DFT results

Compound & Symmetry & Functional & Remark & Result & measured \\
\hline
Sc6Pd7Al16 & Fm-3m & r2SCAN & the magnetic order is undecided & largest atomic moment 0.28 μB; magnetisation 0.08 T; size of the spin polarisation at Fermi level 12 %; lead of parallel spins over the best other order 0.0 meV per magnetic atom & - \\
VSbO4 & I41md & r2SCAN & - & largest atomic moment 1.51 μB; magnetisation 0.35 T; lead of parallel spins over the best other order 2 meV per magnetic atom & - \\
fcc Fe & Fm-3m & r2SCAN & - & largest atomic moment 2.93 μB; magnetisation 2.70 T; size of the spin polarisation at Fermi level 65 %; lead of parallel spins over the best other order 296 meV per magnetic atom & ordered moment 0.7 μB (γ (fcc), for Fe, approximate, metastable γ-Fe at low temperature); Fe (fcc, Fm-3m): saturation moment per atom 2.5 μB (film, metastable fcc, epitaxial, high-spin, lattice constant 3.65 A) \\
Co21Ga2B6 & Fm-3m & r2SCAN & - & largest atomic moment 2.09 μB; magnetisation 1.077 T; size of the spin polarisation at Fermi level 59 %; lead of parallel spins over the best other order 26 meV per magnetic atom & - \\
LaSi & Cmcm & r2SCAN & the magnetic order is undecided & largest atomic moment 0.07 μB; magnetisation 0.03 T; size of the spin polarisation at Fermi level 19 % & - \\
L21 Fe2VSi & - & r2SCAN & - & largest atomic moment 1.45 μB; magnetisation 0.00 T; size of the spin polarisation at Fermi level 0.00 % & - \\
Ti2NbO6 & P-31m & r2SCAN & - & largest atomic moment 0.25 μB; magnetisation 0.12 T; size of the spin polarisation at Fermi level 91 %; lead of parallel spins over the best other order 10 meV per magnetic atom & - \\
Rb2Np3Te6 & C2/m & r2SCAN & - & largest atomic moment 3.71 μB; magnetisation 0.28 T; lead of parallel spins over the best other order 4 meV per magnetic atom & - \\